First-principles data

We ran r²SCAN+rVV10 on the reaction NiCp2 → C10H9Ni* + H* (by C-H scission; NiCp2 = bis(cyclopentadienyl)nickel) at a full inhibitor layer of (dimethylamino)trimethylsilane (bound by SiMe3(NMe2) → SiC5H14N* + ½ H2; 1.9 per nm²), less one molecule per cell, on clean ruthenium (0001) surface (1.57 nm² of surface per supercell) and found that its transition-state Bader charge of the reacting Ru atom is 0.11 e, its transition-state Bader charge of the reacting C atom is -0.27 e and its transition-state Bader charge of the reacting H atom is -0.06 e.